DFT (r2SCAN) run on Ga2O3 in the amorphous state, Ga atom (bonded to 4 O; to 5 O without the defect; 2.18 Å from the defect) at an O vacancy holding one H (charge +1; as H on metal; the missing O was bonded to 3 Ga; nearest metals Ga at 1.9 Å, Ga at 1.9 Å, Ga at 2.2 Å, Ga at 3.2 Å and Ga at 3.4 Å) (remark: such values missed their lab check; a learned potential made the glass) finished: quadrupole interaction constant C_Q of the ⁷¹Ga nucleus = 28.3 MHz, quadrupolar asymmetry parameter ηQ = 0.45
LAK on r²SCAN geometries run on amorphous In-Ga oxide (In:Ga = 1:5), Ga atom (bonded to 4 O; 2.33 Å from the defect) at interstitial H (charge +1; as a hydroxyl; nearest metals Ga at 2.3 Å, Ga at 2.5 Å, Ga at 2.6 Å, Ga at 2.7 Å and Ga at 2.9 Å) (remark: such values missed their lab check; a learned potential made the glass) finished: quadrupole interaction constant C_Q of the ⁷¹Ga nucleus = 20.6 MHz
r²SCAN with semicore states run on amorphous indium gallium zinc oxide with an atomic ratio of In:Ga:Zn = 2:3:1, Ga atom (bonded to 4 O at 1.83 to 1.91 Å) (the lower in coupling of 2 such), undefected host, quenched structure no. 5 (remark: such values missed their lab check; a learned potential made the glass) finished: quadrupole interaction constant C_Q of the ⁷¹Ga nucleus = -18.3 MHz
LAK on r²SCAN geometries run on amorphous In-Ga oxide (In:Ga = 1:2), Ga atom (bonded to 4 O; 3.89 Å from the defect) at interstitial H (charge -1; as a hydroxyl; nearest metals Ga at 2.4 Å, Ga at 2.4 Å, Ga at 2.5 Å, In at 2.6 Å and Ga at 3.1 Å) (remark: such values missed their lab check; a learned potential made the glass; metals trap two of the electrons, and in HSE06 such forms are almost never as stable as charge +1; includes a lasting rearrangement of the glass) finished: quadrupole interaction constant C_Q of the ⁷¹Ga nucleus = -10.9 MHz
r²SCAN with semicore states run on amorphous indium gallium zinc oxide with an atomic ratio of In:Ga:Zn = 1:1:2, Ga atom (bonded to 4 O at 1.81 to 1.86 Å), undefected host, quenched structure no. 8 (remark: such values missed their lab check; a learned potential made the glass) finished: quadrupole interaction constant C_Q of the ⁷¹Ga nucleus = 11.1 MHz
LAK on r²SCAN geometries run on amorphous indium gallium zinc oxide with an atomic ratio of In:Ga:Zn = 2:1:2, Ga atom (bonded to 4 O; 3.30 Å from the defect) at an O vacancy with one H 2.9 Å away (charge -1; as H on metal; the missing O was bonded to 2 Ga and 1 Zn; the metals nearest to the vacant site are In at 2.1 Å, In at 2.1 Å, Zn at 2.2 Å, Zn at 3.3 Å and Ga at 3.4 Å) (remark: such values missed their lab check; a learned potential made the glass; it may ionize in a larger cell; metals trap two of the electrons, and in HSE06 such forms are almost never as stable as charge +1; includes a lasting rearrangement of the glass) finished: quadrupole interaction constant C_Q of the ⁷¹Ga nucleus = -19.4 MHz
DFT (r2SCAN) run on non-crystalline Ga-Zn oxide of metal composition Ga:Zn = 2:1, Ga atom (with a share of the trapped electrons; neighbours O at 1.87, 1.91 and 1.91 Å; nearest metal Ga at 2.52 Å; 2.47 Å from the defect) at interstitial H (charge -1; as a hydroxyl; nearest metals Zn at 2.3 Å, Ga at 2.5 Å, Ga at 3.1 Å, Zn at 3.4 Å and Ga at 3.4 Å) (remark: such values missed their lab check; a learned potential made the glass; metals trap two of the electrons) finished: quadrupole interaction constant C_Q of the ⁷¹Ga nucleus = -16.7 MHz, quadrupolar asymmetry parameter ηQ = 0.57
r²SCAN with semicore states run on amorphous indium gallium zinc oxide with an atomic ratio of In:Ga:Zn = 5:1:3, Ga atom (bonded to 4 O at 1.81 to 1.85 Å), undefected host, quenched structure no. 5 (remark: such values missed their lab check; a learned potential made the glass) finished: quadrupole interaction constant C_Q of the ⁷¹Ga nucleus = -11.2 MHz
r²SCAN with semicore states run on non-crystalline Ga-Zn oxide of metal composition Ga:Zn = 5:1, Ga atom (bonded to 5 O at 1.87 to 1.97 Å), undefected host, quenched structure no. 6 (remark: such values missed their lab check; a learned potential made the glass) finished: quadrupole interaction constant C_Q of the ⁷¹Ga nucleus = 13.6 MHz
LAK on r²SCAN geometries run on amorphous indium gallium zinc oxide with an atomic ratio of In:Ga:Zn = 3:1:1, Ga atom (bonded to 4 O at 1.82 to 1.93 Å), undefected host, quenched structure no. 7 (remark: such values missed their lab check; a learned potential made the glass) finished: quadrupole interaction constant C_Q of the ⁷¹Ga nucleus = -15.9 MHz
LAK on r²SCAN geometries run on non-crystalline Ga-Zn oxide of metal composition Ga:Zn = 1:1, Ga atom (bonded to 4 O; 3.21 Å from the defect) at an O vacancy (charge +2; the missing O was bonded to 2 Ga and 2 Zn; nearest metals Ga at 2.2 Å, Zn at 2.4 Å, Zn at 2.5 Å, Ga at 2.6 Å and Ga at 3.2 Å) (remark: such values missed their lab check; a learned potential made the glass) finished: quadrupole interaction constant C_Q of the ⁷¹Ga nucleus = 13.1 MHz
LAK on r²SCAN geometries run on amorphous In-Ga-Zn oxide (In:Ga:Zn = 1:3:2), Ga atom (bonded to 4 O at 1.83 to 1.85 Å) (the higher in coupling of 2 such), defect-free, quenched sample 8 (remark: such values missed their lab check; a learned potential made the glass) finished: quadrupole interaction constant C_Q of the ⁷¹Ga nucleus = 21.4 MHz
DFT (r2SCAN) run on amorphous indium gallium zinc oxide with an atomic ratio of In:Ga:Zn = 1:4:1, Ga atom (bonded to 4 O; 2.53 Å from the defect) at interstitial H (charge -1; as H on metal; nearest metals Ga at 1.7 Å, Zn at 1.9 Å, Ga at 2.5 Å, Ga at 2.6 Å and Ga at 3.2 Å) (remark: such values missed their lab check; a learned potential made the glass; usually not the lowest form at this charge) finished: quadrupole interaction constant C_Q of the ⁷¹Ga nucleus = -24.2 MHz, quadrupolar asymmetry parameter ηQ = 0.79
HSE06 on r²SCAN geometries run on non-crystalline In-Ga oxide of metal composition In:Ga = 1:1, Ga atom (bonded to 4 O; 3.33 Å from the defect) at an O vacancy holding one H (charge -1; as H on metal; the missing O was bonded to 3 In and 1 Ga; nearest metals In at 1.6 Å, Ga at 1.7 Å, In at 2.4 Å, In at 2.4 Å and Ga at 3.6 Å) (remark: such values missed their lab check; a learned potential made the glass; metals trap two of the electrons, and in HSE06 such forms are almost never as stable as charge +1) finished: quadrupole interaction constant C_Q of the ⁷¹Ga nucleus = 20.0 MHz
LAK on r²SCAN geometries run on amorphous indium gallium zinc oxide with an atomic ratio of In:Ga:Zn = 3:2:1, Ga atom (bonded to 5 O; 2.65 Å from the defect) at an O vacancy (charge 0; the missing O was bonded to 1 In, 2 Ga and 1 Zn; nearest metals In at 1.6 Å, Ga at 1.6 Å, Ga at 2.7 Å, Zn at 3.1 Å and Ga at 3.2 Å) (remark: such values missed their lab check; a learned potential made the glass; the structure isn't a minimum in HSE06) finished: quadrupole interaction constant C_Q of the ⁷¹Ga nucleus = 27.8 MHz
DFT (r2SCAN) run on amorphous In-Ga-Zn oxide (In:Ga:Zn = 1:2:1), Ga atom (bonded to 5 O; 3.97 Å from the defect) at interstitial H (charge -1; as H on metal; nearest metals Zn at 1.6 Å, Zn at 1.8 Å, Zn at 2.9 Å, In at 3.3 Å and Ga at 3.5 Å) (remark: such values missed their lab check; a learned potential made the glass; usually not the lowest form at this charge; includes a lasting rearrangement of the glass) finished: quadrupole interaction constant C_Q of the ⁷¹Ga nucleus = -20.1 MHz, quadrupolar asymmetry parameter ηQ = 0.74